Simulation summary

We ran r²SCAN on InAl2As3 (#44) and found that its V/N is 24.5 Å³ per atom. We ran HSE on BaSrF2 (R-3m) (+3% biaxial strain in the (0001) plane) (remark: without LO-TO splitting) and found that its maximum zone-center phonon frequency (no LO-TO splitting) is 277 cm-1. When K3GeSe3 (#12) is calculated with PBEsol0, the calculated bandgap energy is 3.43 eV. We ran r2SCAN+rVV10 on InIBr2 (#8) and found that its calculated bandgap energy is 2.54 eV. We ran rev-vdW-DF2 on LiYSeTe (#160) and found that its V/N is 25.4 Å³ per atom. We ran GGA-PBEsol on Sr2Sc2O5 (C2/m) (at 5 GPa) and found that its min. optical phonon freq. at Γ (imag. as negative) is 122.2 cm-1, its one-third of the trace of the high-frequency dielectric tensor is 4.318 and its n∞ (orientational average) is 2.078. We ran r²SCAN on ordered Cs1.5Rb0.5AuAs (#6) and found that its V/N is 36.2 Å³ per atom. When PdO2F (#20) is calculated with HISS, the density of states N(E) averaged over approximately EF ± 0.2 eV is 0.368 states/eV per atom.